Simulation summary

## α-cristobalite SiO2(101) surface with 4.9 single silanol groups per nm², C atom (in C4H11NSi; bonded to 2 H and N) of the adsorbed product of the step O-SiMe2(NMe2)* + H → O-SiMe2(NMeCH2)* + H2 (earlier: SiMe2(NMe2)2 binds at O-H and loses NMe2 as HNMe2), adsorption density 0.61 nm⁻²
PBEsol ΔSCF on r²SCAN+rVV10 geometries results
remark: not checked against measurements; the product may have lower forms; about the mean of a spin-split line
core-level C 1s binding-energy shift (relative to C bonded to 3 H and N in gaseous SiMe2(NMe2)2): -0.50 eV

## Mo(110) with half a monolayer of O adsorbed at three-fold hollows in a (2×1) pattern, C atom (bonded to 3 H and O) of intact adsorbed MeOH, adsorption density 0.89 nm⁻²
r²SCAN ΔSCF on r²SCAN+rVV10 geometries results
remark: not checked against measurements
core-level C 1s binding-energy shift (relative to C bonded to 3 H and O in gaseous MeOH, after adding the adsorbate-free surface's work function): -0.62 eV
initial-state part of the C 1s shift (relative to C bonded to 3 H and O in gaseous MeOH, after adding the adsorbate-free surface's work function): 1.90 eV
final-state (screening) part of the C 1s shift (relative to C bonded to 3 H and O in gaseous MeOH, after adding the adsorbate-free surface's work function): -2.52 eV

## am-Al2O3 with a surface F concentration of 7.2 at./nm², C atom (bonded to 3 H and C) of intact adsorbed acetic acid, adsorption density 0.90 nm⁻²
PBEsol ΔSCF on r²SCAN+rVV10 geometries results
remark: not checked against measurements; one small patch, and a learned potential made the glass; the surface is metastable, as it has a lower form
core-level C 1s binding-energy shift (relative to C bonded to 3 H and C in gaseous AcOH): 1.03 eV

## β-Si3N4 (0001) with surface densities of 6.0 nm⁻² for NH2 and 6.0 nm⁻² for NH, C atom (bonded to 3 H and C; one of 4 alike) of intact adsorbed Hf(OEt)4, adsorption density 0.67 nm⁻²
r²SCAN ΔSCF on r²SCAN+rVV10 geometries results
remark: not checked against measurements
core-level C 1s binding-energy shift (relative to C bonded to 3 H and C in gaseous Hf(OEt)4): -1.16 eV
initial-state part of the C 1s shift (relative to C bonded to 3 H and C in gaseous Hf(OEt)4): -0.33 eV
final-state (screening) part of the C 1s shift (relative to C bonded to 3 H and C in gaseous Hf(OEt)4): -0.83 eV

## a-InGaZnO4 functionalized with OH at 6.9 groups/nm², C atom (bonded to H, O and 2 C) of intact adsorbed AlMe2(OiPr), adsorption density 0.86 nm⁻²
r²SCAN ΔSCF on r²SCAN+rVV10 geometries results
remark: not checked against measurements; one small patch, and a learned potential made the glass; the surface is metastable, as it has a lower form; a bond of the surface opens
core-level C 1s binding-energy shift (relative to C bonded to H, O and 2 C in gaseous AlMe2(OiPr)): -0.50 eV
initial-state part of the C 1s shift (relative to C bonded to H, O and 2 C in gaseous AlMe2(OiPr)): 0.46 eV
final-state (screening) part of the C 1s shift (relative to C bonded to H, O and 2 C in gaseous AlMe2(OiPr)): -0.96 eV

## pristine ruthenium (0001) substrate, C atom (in C4H11OSi; bonded to 3 H and Si) of reacted SiMe3(OEt) (split into C4H11OSi (on Ru) and CH3 (on Ru)), adsorption density 0.99 nm⁻²
PBEsol ΔSCF on r²SCAN+rVV10 geometries results
remark: not checked against measurements; other products may be lower
core-level C 1s binding-energy shift (relative to C bonded to 3 H and Si in gaseous SiMe3(OEt), after adding the adsorbate-free surface's work function): -1.26 eV

## TiSi2(001) (Strukturbericht C54, clean surface), C atom (bonded to 3 H and Al, and to Ti of the surface; one of 2 alike) of intact adsorbed AlMe2(OiPr), adsorption density 0.64 nm⁻²
RPBE ΔSCF on r²SCAN+rVV10 geometries results
remark: not checked against measurements; the thin slab distorts; the surface is metastable, as it has a lower form; a bond of the surface opens
core-level C 1s binding-energy shift (relative to C bonded to 3 H and Al in gaseous AlMe2(OiPr), after adding the adsorbate-free surface's work function): -1.80 eV

## a-HfO2 functionalized with OH at 6.7 groups/nm², C atom (in C8H25N4Zr; bonded to 3 H and N; one of 8 alike) of reacted Zr(NMe2)4 (turned into C8H25N4Zr (with H from the slab, on Hf and O)), adsorption density 0.84 nm⁻²
HSE06 ΔSCF on r²SCAN+rVV10 geometries results
remark: not checked against measurements; one small patch, and a learned potential made the glass; other products may be lower
core-level C 1s binding-energy shift (relative to C bonded to 3 H and N in gaseous Zr(NMe2)4): -0.38 eV

## (2×2) phase of fcc-site O on Ir(111) at 1/4 ML coverage, C atom (bonded to O and Ir of the surface) of reacted CF (split into CO (with O from the slab, on Ir) and F (on Ir)), adsorption density 0.98 nm⁻²
r²SCAN ΔSCF on r²SCAN+rVV10 geometries results
remark: not checked against measurements; other products may be lower
core-level C 1s binding-energy shift (relative to C bonded to 4 H in gaseous CH4, after adding the adsorbate-free surface's work function): 0.89 eV
initial-state part of the C 1s shift (relative to C bonded to 4 H in gaseous CH4, after adding the adsorbate-free surface's work function): 4.75 eV
final-state (screening) part of the C 1s shift (relative to C bonded to 4 H in gaseous CH4, after adding the adsorbate-free surface's work function): -3.86 eV

## clean NiSi(010) slab (Miller indices referred to the Pnma cell with b shortest), C atom (in C4F5; bonded to 2 F and C, and to Si of the surface) of reacted hexafluorobutadiene (split into C4F5 (on Ni and Si) and F (on Si)), adsorption density 0.89 nm⁻²
RPBE ΔSCF on r²SCAN+rVV10 geometries results
remark: not checked against measurements; the thin slab distorts; the surface is metastable, as it has a lower form; other products may be lower
core-level C 1s binding-energy shift (relative to C bonded to 2 F and C in gaseous C4F6, after adding the adsorbate-free surface's work function): -3.61 eV

## Si(100)(2×1) with 0.5 ML OH and 0.5 ML H paired on each dimer, with OH confined to one side of the row, C atom (in C5H9N2, which has no bond to the surface; bonded to H, C and N; one of 2 alike) of reacted 1,3-dimethylimidazol-2-ylidene (turned into C5H9N2 (with H from the slab, with no bond to the surface)), adsorption density 0.85 nm⁻²
HSE06 ΔSCF on r²SCAN+rVV10 geometries results
remark: not checked against measurements; other products may be lower; less sure, as electrons probably drifted into a level that the hole pulls down
core-level C 1s binding-energy shift (relative to C bonded to H, C and N in gaseous IMe): 0.84 eV

## pristine cobalt (0001) substrate, C atom (in CH3Al; bonded to 3 H and Al) of reacted AlMe2Cl (split into CH3Al (on Co), CH3 (on Co) and Cl (on Co)), adsorption density 1.19 nm⁻²
RPBE ΔSCF on r²SCAN+rVV10 geometries results
remark: not checked against measurements; other products may be lower; the hole is probably overscreened in this small cell
core-level C 1s binding-energy shift (relative to C bonded to 3 H and Al in gaseous AlMe2Cl, after adding the adsorbate-free surface's work function): -1.40 eV

## pristine tungsten (110) substrate, C atom (bonded to H and 2 C) of intact adsorbed RuCp2, adsorption density 0.88 nm⁻²
PBEsol ΔSCF on r²SCAN+rVV10 geometries results
remark: not checked against measurements; partly dissociated, with a bond stretched by over 18%
core-level C 1s binding-energy shift (relative to C bonded to H, 2 C and Ru in gaseous RuCp2, after adding the adsorbate-free surface's work function): -0.94 eV

## m-ZrO2, C–C complex (CO–CO), charge -2, on the O site with 4 Zr at 2.15 to 2.27 Å and the O site with 3 Zr at 2.05 to 2.16 Å, atom: C with 1 C at 1.52 Å and 4 Zr at 2.14 to 2.73 Å, part of the defect
HSE06 ΔSCF on r²SCAN geometries results
remark: such values missed their lab check
core-level C 1s binding-energy shift (relative to interstitial C at charge +4): -10.98 eV

## SiO2 on (11-20) 4H-SiC, C atom (bonded to 4 Si at 1.83 to 1.91 Å; 1.9 Å from the defect's centre; 2.3 Å into the 4H-SiC from the interface) at a Si dangling bond (backed by three C) (charge -1; 0.6 Å into the 4H-SiC from the interface) in a stack
HSE06 ΔSCF results
remark: atoms' shifts narrowly missed their lab check; one small model of the interface
core-level C 1s binding-energy shift (relative to the mean line inside the 4H-SiC without the defect): -1.22 eV

## pristine rhodium (111) substrate, C atom (in C6H18HfN3; bonded to 3 H and N; C-N 1.47 Å; one of 5 alike) of the adsorbed product of the step Hf(NMe2)4 → Hf(NMe2)3* + NMe2*, adsorption density 1.01 nm⁻²
RPBE ΔSCF on r²SCAN+rVV10 geometries results
remark: not checked against measurements; the product may have lower forms
core-level C 1s binding-energy shift (relative to C bonded to 3 H and N in gaseous Hf(NMe2)4, after adding the adsorbate-free surface's work function): -0.62 eV

## CoSi2(111) (bare, Si-Co-Si termination), C atom (in C4CoO4; bonded to O and Co; C-O 1.14 Å, C-Co 1.78 Å; one of 4 alike) of reacted Co2(CO)8 (split into 2 × C4CoO4 (on Co and Si)), adsorption density 0.91 nm⁻²
RPBE ΔSCF on r²SCAN+rVV10 geometries results
remark: not checked against measurements; other products may be lower
core-level C 1s binding-energy shift (relative to C bonded to O and 2 Co in gaseous Co2(CO)8, after adding the adsorbate-free surface's work function): -1.56 eV

## diamond (C), C–H complex (C_i–H_i), charge -1, atom: C with 1 H at 1.01 Å and 3 C at 1.31 to 1.44 Å, part of the defect
r²SCAN ΔSCF results
remark: such values missed their lab check; it made C-H's shift too negative
core-level C 1s binding-energy shift (relative to the perfect crystal): -3.86 eV

## pristine RuAl(110), C atom (bonded to 3 H and N; one of 6 alike) of intact adsorbed Sn(NMe2)4, adsorption density 1.00 nm⁻²
PBEsol ΔSCF on r²SCAN+rVV10 geometries results
remark: not checked against measurements; partly dissociated, with a bond stretched by over 18%; at best metastable, as a reacted form is lower
core-level C 1s binding-energy shift (relative to C bonded to 3 H and N in gaseous Sn(NMe2)4, after adding the adsorbate-free surface's work function): -1.09 eV